Simulation summary

Mn1 Te8 Ti1 (No. 89) | PBEsol+SOC | net moment: 0.20 μB per atom
Be1 Mg1 Te3 Zn1 (No. 156), (11-20) facet, 10.6 Å film | r2SCAN | surface energy: 0.29 J/m²